OH-terminated amorphous HfO<sub>2</sub> (6.7 OH nm⁻²), surface O atom (bonded to Hf, and to Hf of the adsorbate; level with the adsorbate-free surface's top heavy atom) beside the adsorbed product of the step O-Hf(C5H5)(NMe2)2* + H2O → O-Hf(C5H5)(NMe2)(OH)* + HNMe2 (earlier: HfCp(NMe2)3 binds at O-H and loses NMe2 as HNMe2), areal coverage of 0.84 per square nanometer / r2SCAN+rVV10 (remark: one small patch, and a learned potential made the glass; the product may have lower forms) / bond length O-Hf: 1.98 Å / bond length O-Hf (to the adsorbate): 1.93 Å